Relaxed structures from a DFT study of these cases, among others:
- the reaction 1/2 F2(g) → F(surface) on initially bare AlN(10-10), after adsorbing 2.2 F per nm²
- the reaction F(g) → F(surface) on initially bare AlN(10-10), after adsorbing 2.2 F per nm²
- the reaction HF(g) → F(surface) + 1/2 H2(g) on initially bare AlN(10-10), after adsorbing 2.2 F per nm²
- the reaction 1/2 F2(g) → F(surface) on initially bare AlN(10-10), after adsorbing 4.3 F per nm²
- the reaction F(g) → F(surface) on initially bare AlN(10-10), after adsorbing 4.3 F per nm²
- the reaction HF(g) → F(surface) + 1/2 H2(g) on initially bare AlN(10-10), after adsorbing 4.3 F per nm²
- the removal of one surface atom as AlF3(g) on initially bare AlN(10-10), after adsorbing 4.3 F per nm²
- the reaction 1/2 F2(g) → F(surface) on initially bare AlN(10-10), after adsorbing 6.5 F per nm²

They can include metastable forms and reference structures, such as a clean host or a free molecule. Learned potentials proposed many of the starting structures, and made any amorphous part.

The surface at one coverage (Al48F2N48, net moment 2 μB), relaxed in r2SCAN+rVV10 with the first 48 atoms held:
98
Lattice="10.556 0 0 -4.6852 8.7729 0 0 0 28" pbc="T T F"
N 8.3 0.931 2.001
N 0.482 2.393 2
N 3.22 3.856 2
N 5.958 5.318 2
N -1.861 6.78 2
N 0.877 8.242 2
Al 1.306 0.851 2.201
Al 4.044 2.313 2.201
Al 6.782 3.775 2.202
Al -1.037 5.237 2.201
Al 1.701 6.699 2.201
Al 4.439 8.161 2.201
Al 6.656 0.716 2.763
N 3.024 0.928 2.84
Al -1.162 2.178 2.763
N 5.762 2.39 2.84
Al 1.576 3.64 2.763
N -2.057 3.853 2.84
Al 4.313 5.102 2.763
N 0.681 5.315 2.84
Al -3.505 6.564 2.763
N 3.419 6.777 2.84
Al -0.767 8.026 2.763
N -4.399 8.239 2.84
N 6.92 0.221 4.64
N -0.898 1.683 4.64
N 1.84 3.146 4.64
N 4.577 4.608 4.64
N -3.241 6.07 4.64
N -0.503 7.532 4.64
Al -0.009 0.019 4.68
Al 2.728 1.482 4.68
Al 5.466 2.944 4.681
Al -2.352 4.406 4.681
Al 0.386 5.868 4.68
Al 3.124 7.33 4.68
Al 5.277 0.003 5.512
N 1.644 0.218 5.535
Al 8.015 1.465 5.512
N 4.381 1.68 5.535
Al 0.197 2.927 5.512
N 7.119 3.143 5.536
Al 2.934 4.389 5.512
N -0.699 4.605 5.535
Al 5.673 5.851 5.512
N 2.039 6.067 5.535
Al -2.146 7.314 5.512
N 4.777 7.529 5.535
Al 1.372 0.741 7.341
N 8.29 0.95 7.317
Al 4.097 2.197 7.341
N 0.468 2.413 7.327
Al 6.84 3.666 7.336
N 3.211 3.878 7.327
Al -0.97 5.128 7.341
N 5.947 5.337 7.318
Al 1.755 6.583 7.341
N -1.874 6.8 7.327
Al 4.497 8.052 7.335
N 0.868 8.264 7.327
Al 6.651 0.75 8.198
N 3.01 0.955 8.224
Al 9.368 2.202 8.198
N 5.753 2.415 8.208
Al 1.558 3.673 8.191
N 8.483 3.874 8.208
Al 4.308 5.137 8.198
N 0.667 5.341 8.224
Al 7.025 6.588 8.198
N 3.41 6.802 8.208
Al -0.785 8.059 8.191
N 6.14 8.26 8.208
Al 0.057 0.045 10.034
N 6.932 0.204 10.008
N 9.665 1.664 10.008
Al 5.407 2.903 10.034
N 1.852 3.123 10.037
Al -2.286 4.432 10.034
N 4.589 4.591 10.008
N 7.323 6.051 10.008
Al 3.065 7.289 10.034
N -0.491 7.509 10.037
Al 2.747 1.446 10.11
Al 0.404 5.833 10.11
N 7.158 3.07 10.648
N 4.815 7.457 10.648
Al 5.231 0.115 10.681
Al 0.13 3.028 10.681
Al 2.888 4.501 10.681
Al -2.213 7.414 10.681
N 1.656 0.194 10.863
Al 8.031 1.435 10.913
N 4.394 1.657 10.863
N -0.687 4.58 10.863
Al 5.688 5.821 10.913
N 2.052 6.043 10.863
F 8.261 1.005 12.502
F 5.918 5.392 12.502

The surface at one coverage (Al48F4N48, net moment 2 μB), relaxed in r2SCAN+rVV10 with the first 48 atoms held:
100
Lattice="10.556 0 0 -4.6852 8.7729 0 0 0 28" pbc="T T F"
N 8.3 0.931 2.001
N 0.482 2.393 2
N 3.22 3.856 2
N 5.958 5.318 2
N -1.861 6.78 2
N 0.877 8.242 2
Al 1.306 0.851 2.201
Al 4.044 2.313 2.201
Al 6.782 3.775 2.202
Al -1.037 5.237 2.201
Al 1.701 6.699 2.201
Al 4.439 8.161 2.201
Al 6.656 0.716 2.763
N 3.024 0.928 2.84
Al -1.162 2.178 2.763
N 5.762 2.39 2.84
Al 1.576 3.64 2.763
N -2.057 3.853 2.84
Al 4.313 5.102 2.763
N 0.681 5.315 2.84
Al -3.505 6.564 2.763
N 3.419 6.777 2.84
Al -0.767 8.026 2.763
N -4.399 8.239 2.84
N 6.92 0.221 4.64
N -0.898 1.683 4.64
N 1.84 3.146 4.64
N 4.577 4.608 4.64
N -3.241 6.07 4.64
N -0.503 7.532 4.64
Al -0.009 0.019 4.68
Al 2.728 1.482 4.68
Al 5.466 2.944 4.681
Al -2.352 4.406 4.681
Al 0.386 5.868 4.68
Al 3.124 7.33 4.68
Al 5.277 0.003 5.512
N 1.644 0.218 5.535
Al 8.015 1.465 5.512
N 4.381 1.68 5.535
Al 0.197 2.927 5.512
N 7.119 3.143 5.536
Al 2.934 4.389 5.512
N -0.699 4.605 5.535
Al 5.673 5.851 5.512
N 2.039 6.067 5.535
Al -2.146 7.314 5.512
N 4.777 7.529 5.535
Al 1.374 0.764 7.318
N 8.3 0.955 7.33
Al 4.103 2.193 7.336
N 0.464 2.421 7.337
Al 6.819 3.672 7.312
N 3.208 3.862 7.32
Al -0.976 5.125 7.33
N 5.955 5.352 7.319
Al 1.747 6.601 7.32
N -1.878 6.794 7.341
Al 4.501 8.055 7.324
N 0.849 8.281 7.342
Al 6.663 0.75 8.233
N 2.99 0.963 8.247
Al 9.376 2.2 8.247
N 5.757 2.426 8.219
Al 1.564 3.674 8.238
N 8.459 3.861 8.19
Al 4.293 5.137 8.181
N 0.669 5.333 8.176
N 3.407 6.802 8.16
N -4.379 8.268 8.191
Al -3.512 6.585 8.252
Al -0.806 8.043 8.253
Al 0.025 0.056 9.92
Al 8.171 4.392 9.928
N 6.935 0.188 10.026
Al 2.782 1.586 10.037
Al 5.362 2.952 9.988
N 4.596 4.657 9.967
Al 0.484 5.84 9.994
Al 3.071 7.239 9.969
N -0.869 1.713 10.063
N 1.813 3.184 10.082
N 7.255 6.045 10.104
N -0.487 7.496 10.052
Al 5.231 0.099 10.711
F 1.615 0.352 10.674
F 7.021 3.238 10.669
N 4.4 1.676 10.832
N -0.837 4.766 10.804
N 2.06 6.038 10.821
N 4.709 7.745 10.796
Al 2.941 4.486 10.904
Al 5.529 6.045 10.892
Al 0.091 3.105 10.987
Al 8.415 0.713 11.065
Al -1.737 6.554 11.161
F 0.444 2.601 12.53
F 7.968 1.227 12.566
N 3.976 4.628 12.686
N 4.963 5.257 12.669

The surface at one coverage (Al48F4N48), relaxed in r2SCAN+rVV10 with the first 48 atoms held:
100
Lattice="10.556 0 0 -4.6852 8.7729 0 0 0 28" pbc="T T F"
N 8.3 0.931 2.001
N 0.482 2.393 2
N 3.22 3.856 2
N 5.958 5.318 2
N -1.861 6.78 2
N 0.877 8.242 2
Al 1.306 0.851 2.201
Al 4.044 2.313 2.201
Al 6.782 3.775 2.202
Al -1.037 5.237 2.201
Al 1.701 6.699 2.201
Al 4.439 8.161 2.201
Al 6.656 0.716 2.763
N 3.024 0.928 2.84
Al -1.162 2.178 2.763
N 5.762 2.39 2.84
Al 1.576 3.64 2.763
N -2.057 3.853 2.84
Al 4.313 5.102 2.763
N 0.681 5.315 2.84
Al -3.505 6.564 2.763
N 3.419 6.777 2.84
Al -0.767 8.026 2.763
N -4.399 8.239 2.84
N 6.92 0.221 4.64
N -0.898 1.683 4.64
N 1.84 3.146 4.64
N 4.577 4.608 4.64
N -3.241 6.07 4.64
N -0.503 7.532 4.64
Al -0.009 0.019 4.68
Al 2.728 1.482 4.68
Al 5.466 2.944 4.681
Al -2.352 4.406 4.681
Al 0.386 5.868 4.68
Al 3.124 7.33 4.68
Al 5.277 0.003 5.512
N 1.644 0.218 5.535
Al 8.015 1.465 5.512
N 4.381 1.68 5.535
Al 0.197 2.927 5.512
N 7.119 3.143 5.536
Al 2.934 4.389 5.512
N -0.699 4.605 5.535
Al 5.673 5.851 5.512
N 2.039 6.067 5.535
Al -2.146 7.314 5.512
N 4.777 7.529 5.535
Al 1.373 0.763 7.32
N 8.3 0.954 7.327
Al 4.102 2.193 7.336
N 0.465 2.422 7.336
Al 6.818 3.672 7.309
N 3.208 3.863 7.321
Al -0.976 5.125 7.33
N 5.954 5.352 7.318
Al 1.749 6.602 7.321
N -1.878 6.795 7.344
Al 4.501 8.055 7.325
N 0.849 8.282 7.343
Al 6.666 0.751 8.233
N 2.99 0.964 8.249
Al 9.377 2.196 8.246
N 5.758 2.425 8.218
Al 1.565 3.672 8.239
N 8.459 3.856 8.184
Al 4.292 5.139 8.182
N 0.671 5.333 8.175
N 3.407 6.805 8.162
N -4.382 8.271 8.194
Al -3.516 6.586 8.252
Al -0.804 8.045 8.254
Al 0.012 0.061 9.926
Al 8.169 4.376 9.919
N 6.941 0.193 10.027
Al 2.776 1.582 10.043
Al 5.355 2.95 9.982
N 4.595 4.655 9.965
Al 0.496 5.843 9.991
Al 3.081 7.25 9.976
N -0.871 1.72 10.065
N 1.811 3.187 10.087
N 7.258 6.035 10.095
N -0.483 7.5 10.055
Al 5.237 0.102 10.711
F 1.614 0.342 10.667
F 7.009 3.245 10.678
N 4.398 1.675 10.833
N -0.845 4.782 10.799
N 2.066 6.043 10.821
N 4.719 7.729 10.796
Al 2.944 4.489 10.905
Al 5.535 6.037 10.893
Al 0.085 3.113 10.984
Al -1.738 6.537 11.076
Al 8.405 0.729 11.15
F 0.41 2.635 12.542
F -2.06 7.121 12.586
N 3.985 4.62 12.684
N 4.979 5.24 12.668

The surface at one coverage (Al48F4N48, net moment 2 μB), relaxed in r2SCAN+rVV10 with the first 48 atoms held:
100
Lattice="10.556 0 0 -4.6852 8.7729 0 0 0 28" pbc="T T F"
N 8.3 0.931 2.001
N 0.482 2.393 2
N 3.22 3.856 2
N 5.958 5.318 2
N -1.861 6.78 2
N 0.877 8.242 2
Al 1.306 0.851 2.201
Al 4.044 2.313 2.201
Al 6.782 3.775 2.202
Al -1.037 5.237 2.201
Al 1.701 6.699 2.201
Al 4.439 8.161 2.201
Al 6.656 0.716 2.763
N 3.024 0.928 2.84
Al -1.162 2.178 2.763
N 5.762 2.39 2.84
Al 1.576 3.64 2.763
N -2.057 3.853 2.84
Al 4.313 5.102 2.763
N 0.681 5.315 2.84
Al -3.505 6.564 2.763
N 3.419 6.777 2.84
Al -0.767 8.026 2.763
N -4.399 8.239 2.84
N 6.92 0.221 4.64
N -0.898 1.683 4.64
N 1.84 3.146 4.64
N 4.577 4.608 4.64
N -3.241 6.07 4.64
N -0.503 7.532 4.64
Al -0.009 0.019 4.68
Al 2.728 1.482 4.68
Al 5.466 2.944 4.681
Al -2.352 4.406 4.681
Al 0.386 5.868 4.68
Al 3.124 7.33 4.68
Al 5.277 0.003 5.512
N 1.644 0.218 5.535
Al 8.015 1.465 5.512
N 4.381 1.68 5.535
Al 0.197 2.927 5.512
N 7.119 3.143 5.536
Al 2.934 4.389 5.512
N -0.699 4.605 5.535
Al 5.673 5.851 5.512
N 2.039 6.067 5.535
Al -2.146 7.314 5.512
N 4.777 7.529 5.535
Al 1.371 0.758 7.318
N 8.288 0.972 7.329
Al 4.115 2.204 7.329
N 0.448 2.425 7.338
Al 6.846 3.667 7.338
N 3.204 3.874 7.324
Al -0.98 5.123 7.343
N 5.961 5.33 7.319
Al 1.74 6.584 7.331
N -1.867 6.786 7.321
Al 4.483 8.059 7.314
N 0.869 8.27 7.334
N -4.392 8.233 8.113
Al 6.661 0.748 8.238
N 3.03 0.939 8.174
N 5.765 2.435 8.241
Al 1.545 3.67 8.218
Al 4.312 5.135 8.184
Al -3.511 6.586 8.206
N 3.402 6.781 8.156
Al -0.787 8.039 8.206
Al 9.361 2.21 8.276
N 8.466 3.911 8.293
N 0.637 5.346 8.255
Al 5.916 8.675 9.88
N 6.936 0.139 10.017
Al 2.876 1.461 9.986
N 9.665 1.564 9.992
Al 5.4 2.964 10.028
N 1.93 3.096 9.985
Al -2.395 4.543 10.045
N 4.594 4.662 10.019
Al 3.066 7.192 9.966
Al 0.389 5.905 10.097
N -3.289 6.199 10.082
N -0.561 7.558 10.057
Al 5.258 0.1 10.72
F 7.038 3.331 10.701
Al 2.881 4.477 10.689
N 1.545 0.459 10.818
N 4.463 1.677 10.848
N 2.021 6.007 10.847
N 4.665 7.67 10.785
Al 0.57 2.216 10.902
Al 8.438 0.621 11.037
N -0.756 4.592 10.954
Al 5.553 6.035 10.986
Al -2.244 7.55 11.016
N -0.249 3.737 11.768
F 8.11 1.197 12.549
F 5.743 5.398 12.506
F -1.876 7.141 12.577

The surface at one coverage (Al48F6N48), relaxed in r2SCAN+rVV10 with the first 48 atoms held:
102
Lattice="10.556 0 0 -4.6852 8.7729 0 0 0 28" pbc="T T F"
N 8.3 0.931 2.001
N 0.482 2.393 2
N 3.22 3.856 2
N 5.958 5.318 2
N -1.861 6.78 2
N 0.877 8.242 2
Al 1.306 0.851 2.201
Al 4.044 2.313 2.201
Al 6.782 3.775 2.202
Al -1.037 5.237 2.201
Al 1.701 6.699 2.201
Al 4.439 8.161 2.201
Al 6.656 0.716 2.763
N 3.024 0.928 2.84
Al -1.162 2.178 2.763
N 5.762 2.39 2.84
Al 1.576 3.64 2.763
N -2.057 3.853 2.84
Al 4.313 5.102 2.763
N 0.681 5.315 2.84
Al -3.505 6.564 2.763
N 3.419 6.777 2.84
Al -0.767 8.026 2.763
N -4.399 8.239 2.84
N 6.92 0.221 4.64
N -0.898 1.683 4.64
N 1.84 3.146 4.64
N 4.577 4.608 4.64
N -3.241 6.07 4.64
N -0.503 7.532 4.64
Al -0.009 0.019 4.68
Al 2.728 1.482 4.68
Al 5.466 2.944 4.681
Al -2.352 4.406 4.681
Al 0.386 5.868 4.68
Al 3.124 7.33 4.68
Al 5.277 0.003 5.512
N 1.644 0.218 5.535
Al 8.015 1.465 5.512
N 4.381 1.68 5.535
Al 0.197 2.927 5.512
N 7.119 3.143 5.536
Al 2.934 4.389 5.512
N -0.699 4.605 5.535
Al 5.673 5.851 5.512
N 2.039 6.067 5.535
Al -2.146 7.314 5.512
N 4.777 7.529 5.535
Al 1.35 0.749 7.339
N 8.27 0.95 7.337
Al 4.11 2.224 7.33
N 0.464 2.423 7.345
N 3.208 3.872 7.318
Al -0.991 5.111 7.347
N 5.961 5.328 7.328
Al 1.765 6.593 7.315
N -1.88 6.8 7.325
Al 4.519 8.064 7.321
N 0.849 8.259 7.327
Al 6.855 3.655 7.352
N 3.432 6.758 8.1
Al -0.822 8.102 8.069
N 3.023 0.974 8.238
Al 9.356 2.19 8.249
N 5.724 2.42 8.232
Al 1.573 3.681 8.197
N -2.062 3.871 8.23
Al 4.322 5.104 8.222
N 0.674 5.359 8.209
Al 7.018 6.592 8.246
N -4.401 8.282 8.205
Al 6.616 0.738 8.257
F -0.654 7.348 9.841
Al 3.309 7.285 9.854
N 6.939 0.107 9.963
Al 2.66 1.509 10.034
Al 5.531 3.015 10.039
N 1.842 3.221 10.044
Al 0.478 5.703 10.032
N -3.215 6.039 10.032
N 9.667 1.653 10.108
Al 8.19 4.343 10.116
N 4.543 4.62 10.06
Al -4.644 8.756 10.095
F 4.305 1.821 10.665
Al 0.122 3.048 10.718
N 1.753 0.187 10.824
N 7.134 3.033 10.817
N 4.824 7.5 10.763
Al 7.915 1.425 10.874
N -0.691 4.627 10.862
N 2.022 6.274 10.861
Al -2.286 7.326 10.916
Al 2.901 4.559 11
Al 5.65 5.912 10.963
Al 1.654 8.031 11.517
F 0.113 8.105 12.173
F 7.405 0.409 12.409
F 2.987 3.966 12.55
F 6.098 5.548 12.537
N -1.978 6.674 12.825
N -1.874 6.391 13.873

The surface at one coverage (Al48F6N48), relaxed in r2SCAN+rVV10 with the first 48 atoms held:
102
Lattice="10.556 0 0 -4.6852 8.7729 0 0 0 28" pbc="T T F"
N 8.3 0.931 2.001
N 0.482 2.393 2
N 3.22 3.856 2
N 5.958 5.318 2
N -1.861 6.78 2
N 0.877 8.242 2
Al 1.306 0.851 2.201
Al 4.044 2.313 2.201
Al 6.782 3.775 2.202
Al -1.037 5.237 2.201
Al 1.701 6.699 2.201
Al 4.439 8.161 2.201
Al 6.656 0.716 2.763
N 3.024 0.928 2.84
Al -1.162 2.178 2.763
N 5.762 2.39 2.84
Al 1.576 3.64 2.763
N -2.057 3.853 2.84
Al 4.313 5.102 2.763
N 0.681 5.315 2.84
Al -3.505 6.564 2.763
N 3.419 6.777 2.84
Al -0.767 8.026 2.763
N -4.399 8.239 2.84
N 6.92 0.221 4.64
N -0.898 1.683 4.64
N 1.84 3.146 4.64
N 4.577 4.608 4.64
N -3.241 6.07 4.64
N -0.503 7.532 4.64
Al -0.009 0.019 4.68
Al 2.728 1.482 4.68
Al 5.466 2.944 4.681
Al -2.352 4.406 4.681
Al 0.386 5.868 4.68
Al 3.124 7.33 4.68
Al 5.277 0.003 5.512
N 1.644 0.218 5.535
Al 8.015 1.465 5.512
N 4.381 1.68 5.535
Al 0.197 2.927 5.512
N 7.119 3.143 5.536
Al 2.934 4.389 5.512
N -0.699 4.605 5.535
Al 5.673 5.851 5.512
N 2.039 6.067 5.535
Al -2.146 7.314 5.512
N 4.777 7.529 5.535
Al 1.356 0.747 7.328
N 8.282 0.972 7.342
Al 4.109 2.223 7.309
N 0.463 2.413 7.34
Al 6.849 3.654 7.342
N 3.192 3.876 7.318
Al -1 5.125 7.312
N 5.955 5.332 7.335
Al 1.758 6.596 7.325
N -1.862 6.811 7.326
Al 4.493 8.069 7.321
N 0.867 8.265 7.33
N 3.037 0.965 8.182
N 5.725 2.418 8.225
Al 1.551 3.655 8.236
N -2.061 3.895 8.236
Al 4.284 5.127 8.193
N 0.646 5.319 8.181
Al -3.509 6.606 8.209
N 3.408 6.796 8.171
Al -0.77 8.062 8.224
N -4.409 8.262 8.182
Al 6.637 0.745 8.254
Al -1.171 2.202 8.291
Al 2.746 1.525 9.91
Al 0.332 5.826 9.911
N 6.945 0.205 10.031
Al 5.525 3.018 10.008
Al 8.104 4.383 10.023
N 4.511 4.604 10.016
Al 3.248 7.326 9.981
N -0.541 7.526 10.046
Al 5.812 8.72 10.005
N 9.646 1.649 10.082
N 1.865 3.188 10.054
N -3.193 6.119 10.05
F 4.354 1.777 10.678
F -0.788 4.692 10.676
Al 5.643 5.897 10.701
N 1.582 0.445 10.801
N 7.097 3.156 10.83
N 1.882 6.261 10.801
N 4.83 7.444 10.811
Al 1.025 7.986 10.927
Al 7.962 1.537 10.994
Al 2.815 4.571 10.97
Al -2.233 7.534 10.959
Al 0.588 2.187 11.08
F 7.931 0.906 12.548
F 3.249 4.127 12.511
F -1.841 7.085 12.519
F 0.309 2.82 12.574
N 0.673 8.575 12.849
N 5.181 0.097 13.884

The surface at one coverage (Al48F8N48), relaxed in r2SCAN+rVV10 with the first 48 atoms held:
104
Lattice="10.556 0 0 -4.6852 8.7729 0 0 0 28" pbc="T T F"
N 8.3 0.931 2.001
N 0.482 2.393 2
N 3.22 3.856 2
N 5.958 5.318 2
N -1.861 6.78 2
N 0.877 8.242 2
Al 1.306 0.851 2.201
Al 4.044 2.313 2.201
Al 6.782 3.775 2.202
Al -1.037 5.237 2.201
Al 1.701 6.699 2.201
Al 4.439 8.161 2.201
Al 6.656 0.716 2.763
N 3.024 0.928 2.84
Al -1.162 2.178 2.763
N 5.762 2.39 2.84
Al 1.576 3.64 2.763
N -2.057 3.853 2.84
Al 4.313 5.102 2.763
N 0.681 5.315 2.84
Al -3.505 6.564 2.763
N 3.419 6.777 2.84
Al -0.767 8.026 2.763
N -4.399 8.239 2.84
N 6.92 0.221 4.64
N -0.898 1.683 4.64
N 1.84 3.146 4.64
N 4.577 4.608 4.64
N -3.241 6.07 4.64
N -0.503 7.532 4.64
Al -0.009 0.019 4.68
Al 2.728 1.482 4.68
Al 5.466 2.944 4.681
Al -2.352 4.406 4.681
Al 0.386 5.868 4.68
Al 3.124 7.33 4.68
Al 5.277 0.003 5.512
N 1.644 0.218 5.535
Al 8.015 1.465 5.512
N 4.381 1.68 5.535
Al 0.197 2.927 5.512
N 7.119 3.143 5.536
Al 2.934 4.389 5.512
N -0.699 4.605 5.535
Al 5.673 5.851 5.512
N 2.039 6.067 5.535
Al -2.146 7.314 5.512
N 4.777 7.529 5.535
N 8.287 0.959 7.316
Al 4.079 2.201 7.344
N 0.461 2.413 7.33
N 3.197 3.867 7.327
N 5.962 5.336 7.339
Al 1.733 6.574 7.306
N -1.874 6.813 7.341
Al 4.514 8.052 7.294
N 0.868 8.268 7.314
Al 1.369 0.732 7.361
Al 6.848 3.682 7.353
Al -0.964 5.148 7.362
Al 6.609 0.788 8.093
Al -1.188 2.237 8.138
N 3.431 6.756 8.069
N 3.005 0.972 8.215
N 5.756 2.427 8.25
Al 4.316 5.076 8.211
N 0.678 5.362 8.236
N 6.105 8.252 8.223
Al 1.541 3.671 8.262
N -2.066 3.875 8.268
Al -3.512 6.597 8.255
Al -0.779 8.084 8.256
F 7.058 0.086 9.683
F 9.637 1.517 9.774
Al 3.189 7.192 9.786
N 1.829 3.174 10.037
N -0.48 7.546 10.013
Al 2.705 1.491 10.087
Al 5.375 2.885 10.076
Al -2.237 4.474 10.088
N 4.567 4.598 10.072
Al 0.421 5.911 10.105
N -3.245 6.079 10.094
Al 5.871 8.687 10.067
F 7.081 3.239 10.652
N 1.599 0.213 10.773
N 4.395 1.636 10.884
Al 2.868 4.483 10.92
N -0.643 4.611 10.89
N 2.149 6.204 10.868
Al -2.168 7.442 10.89
N 4.621 7.536 10.875
Al 5.628 5.901 10.964
Al 0.515 3.347 11.413
Al 0.077 8.734 11.366
F 1.591 8.461 12.235
Al 3.215 7.549 12.281
F 1.944 3.921 12.412
F -1.133 7.86 12.404
F 5.919 5.393 12.52
N -0.247 2.066 12.554
N 9.457 1.291 12.742
N 8.627 0.522 12.984
F 3.333 6.558 13.584

The surface at one coverage (Al48F8N48), relaxed in r2SCAN+rVV10 with the first 48 atoms held:
104
Lattice="10.556 0 0 -4.6852 8.7729 0 0 0 28" pbc="T T F"
N 8.3 0.931 2.001
N 0.482 2.393 2
N 3.22 3.856 2
N 5.958 5.318 2
N -1.861 6.78 2
N 0.877 8.242 2
Al 1.306 0.851 2.201
Al 4.044 2.313 2.201
Al 6.782 3.775 2.202
Al -1.037 5.237 2.201
Al 1.701 6.699 2.201
Al 4.439 8.161 2.201
Al 6.656 0.716 2.763
N 3.024 0.928 2.84
Al -1.162 2.178 2.763
N 5.762 2.39 2.84
Al 1.576 3.64 2.763
N -2.057 3.853 2.84
Al 4.313 5.102 2.763
N 0.681 5.315 2.84
Al -3.505 6.564 2.763
N 3.419 6.777 2.84
Al -0.767 8.026 2.763
N -4.399 8.239 2.84
N 6.92 0.221 4.64
N -0.898 1.683 4.64
N 1.84 3.146 4.64
N 4.577 4.608 4.64
N -3.241 6.07 4.64
N -0.503 7.532 4.64
Al -0.009 0.019 4.68
Al 2.728 1.482 4.68
Al 5.466 2.944 4.681
Al -2.352 4.406 4.681
Al 0.386 5.868 4.68
Al 3.124 7.33 4.68
Al 5.277 0.003 5.512
N 1.644 0.218 5.535
Al 8.015 1.465 5.512
N 4.381 1.68 5.535
Al 0.197 2.927 5.512
N 7.119 3.143 5.536
Al 2.934 4.389 5.512
N -0.699 4.605 5.535
Al 5.673 5.851 5.512
N 2.039 6.067 5.535
Al -2.146 7.314 5.512
N 4.777 7.529 5.535
Al 1.341 0.742 7.321
N 8.298 0.949 7.318
Al 4.081 2.236 7.303
N 0.479 2.428 7.337
Al 6.845 3.683 7.312
Al -0.96 5.144 7.311
N 5.931 5.344 7.338
Al 1.771 6.581 7.343
N -1.876 6.796 7.32
Al 4.477 8.045 7.325
N 0.875 8.241 7.315
N 3.188 3.916 7.352
N 3.011 0.936 8.119
N 5.758 2.397 8.102
Al 6.637 0.748 8.184
Al -1.158 2.191 8.238
N -2.025 3.881 8.166
Al 7.035 6.575 8.243
Al -0.787 8.065 8.187
N 6.11 8.232 8.204
Al 1.565 3.658 8.314
Al 4.306 5.123 8.318
N 0.659 5.369 8.286
N 3.393 6.831 8.314
Al 2.76 1.361 9.904
Al 5.544 2.835 9.884
Al -2.292 4.428 9.903
N 6.844 0.359 10.027
N 9.623 1.66 10.033
N 4.639 4.512 10.041
Al 0.296 6.045 9.981
N -3.181 6.08 10.031
Al 3.016 7.489 10.028
N -0.579 7.66 10.035
Al 5.8 8.74 9.963
N 1.876 3.058 10.053
N 7.097 3.346 10.75
F -0.695 4.769 10.681
F 1.895 6.263 10.706
N 1.492 0.356 10.811
N 4.299 1.83 10.805
Al 5.176 0.199 11.005
Al 7.954 1.692 10.962
Al -2.286 7.474 10.99
N 4.628 7.568 10.993
Al 0.591 2.154 11.075
Al 3.375 3.579 11.073
Al 6.115 5.065 11.054
N 4.634 7.664 12.256
F 0.903 8.258 12.436
F 8.125 1.171 12.515
F 3.058 4.246 12.539
F -1.915 6.921 12.496
F 0.226 2.72 12.567
F 5.934 5.47 12.631
N 4.669 7.703 13.367

The surface at one coverage (Al48F18N48), relaxed in r2SCAN+rVV10 with the first 48 atoms held:
114
Lattice="10.556 0 0 -4.6852 8.7729 0 0 0 28" pbc="T T F"
N 8.3 0.931 2.001
N 0.482 2.393 2
N 3.22 3.856 2
N 5.958 5.318 2
N -1.861 6.78 2
N 0.877 8.242 2
Al 1.306 0.851 2.201
Al 4.044 2.313 2.201
Al 6.782 3.775 2.202
Al -1.037 5.237 2.201
Al 1.701 6.699 2.201
Al 4.439 8.161 2.201
Al 6.656 0.716 2.763
N 3.024 0.928 2.84
Al -1.162 2.178 2.763
N 5.762 2.39 2.84
Al 1.576 3.64 2.763
N -2.057 3.853 2.84
Al 4.313 5.102 2.763
N 0.681 5.315 2.84
Al -3.505 6.564 2.763
N 3.419 6.777 2.84
Al -0.767 8.026 2.763
N -4.399 8.239 2.84
N 6.92 0.221 4.64
N -0.898 1.683 4.64
N 1.84 3.146 4.64
N 4.577 4.608 4.64
N -3.241 6.07 4.64
N -0.503 7.532 4.64
Al -0.009 0.019 4.68
Al 2.728 1.482 4.68
Al 5.466 2.944 4.681
Al -2.352 4.406 4.681
Al 0.386 5.868 4.68
Al 3.124 7.33 4.68
Al 5.277 0.003 5.512
N 1.644 0.218 5.535
Al 8.015 1.465 5.512
N 4.381 1.68 5.535
Al 0.197 2.927 5.512
N 7.119 3.143 5.536
Al 2.934 4.389 5.512
N -0.699 4.605 5.535
Al 5.673 5.851 5.512
N 2.039 6.067 5.535
Al -2.146 7.314 5.512
N 4.777 7.529 5.535
N 8.267 0.98 7.299
N 0.484 2.397 7.331
Al 6.839 3.67 7.338
N 3.212 3.871 7.338
Al -0.961 5.106 7.347
N 5.912 5.338 7.302
N -1.875 6.766 7.27
N 0.887 8.26 7.293
Al 1.402 0.736 7.374
Al 4.113 2.188 7.359
Al 1.756 6.587 7.353
Al 4.472 8.092 7.353
Al 4.259 5.187 8.149
Al 7.026 6.602 8.061
Al 6.614 0.774 8.2
Al 1.561 3.65 8.205
N 8.455 3.923 8.248
N 0.694 5.306 8.241
Al -0.734 7.942 8.18
N -4.39 8.226 8.239
N 3.093 0.866 8.263
Al -1.181 2.215 8.252
N 5.734 2.462 8.262
N 3.388 6.846 8.298
F 7.205 5.967 9.694
F 4.72 4.574 9.768
N -0.487 7.206 9.847
N 9.552 1.512 9.913
N 2.075 2.908 9.909
Al 10.472 0.02 9.991
N 6.827 0.348 9.993
Al 3.13 1.136 10.137
Al 5.558 2.985 10.09
Al -2.298 4.517 10.081
Al 2.886 7.4 10.132
Al 0.434 5.703 10.164
F -0.534 4.215 10.281
F 2.234 5.717 10.389
F 1.477 0.478 10.646
Al 8.013 1.569 10.748
N 7.192 3.278 10.899
N 4.673 7.457 10.874
N -0.858 8.188 10.906
N 4.515 1.942 11.131
N 1.722 3.129 11.07
Al 5.488 0.153 11.339
F -2.049 5.552 11.626
N 4.89 6.565 11.708
F 1.95 7.57 11.802
F 0.32 5.601 12.017
N 1.475 3.231 12.165
N 5.034 5.731 12.442
F -3.584 7.617 12.445
Al -1.948 7.878 12.37
F 7.884 1.423 12.533
F -1.232 3.388 12.636
Al 7.508 3.24 12.756
F 2.931 0.719 13.033
Al 4.357 2.011 12.993
F 5.369 0.51 13.124
Al -0.96 5.1 13.222
F 5.954 2.881 13.437
F -1.27 6.856 13.587
F 7.795 4.639 13.781
F 3.525 3.007 13.999
F -0.107 4.759 14.584
